Within PET-OMAD-S (machine-learned potential), AgRuMo2 in P4mm (remark: without LO-TO splitting) is found to have a top zone-centre optical mode of 202 cm^-1.
Within OFR2, In3AgSr2 in Cm is found to have a DOS within ~0.2 eV of E_F of 0.500 states/eV per atom.